Q: What does RPBE ΔSCF on r2SCAN+rVV10 geometries give for a surface Ti atom (bonded to 5 N, and to C of the adsorbate; 0.2 Å above the adsorbate-free surface's top heavy atom) beside the adsorbed product of the step AlMe2Cl → AlMeCl* + Me* on bare TiN(100) (coverage 0.86 per nm²) (remark: its lab check passed, but had no case like this; the program warned about the relaxation's electronic state; the product may have lower forms)?
A: The Ti 2p3/2 core-level shift with respect to the substrate line is 0.32 eV.

Q: What does PBEsol ΔSCF on r2SCAN+rVV10 geometries give for a surface Ti atom (bonded to 8 Si, and to O of the adsorbate; level with the adsorbate-free surface's top heavy atom; one of 2 alike) beside intact adsorbed SO2 on clean C54-TiSi2(001) slab (adsorbate coverage of 0.64 per nm²) (remark: its lab check passed, but had no case like this; the thin slab distorts; the surface is metastable, as it has a lower form; at best metastable, as a reacted form is lower)?
A: The Ti 2p3/2 core-level shift with respect to the substrate line is 0.51 eV.

Task: estimate the HSE06 ΔSCF on r2SCAN+rVV10 geometries result for a surface Ti atom (bonded to 5 O, and to As of the adsorbate; 0.8 Å below the adsorbate-free surface's top heavy atom) beside intact adsorbed AsH3 on bare anatase TiO2(101) (coverage 0.86 per nm²) (remark: its lab check passed, but had no case like this; less sure for a transition metal in a compound).
Answer: Ti 2p3/2 core-level shift with respect to the substrate line -0.19 eV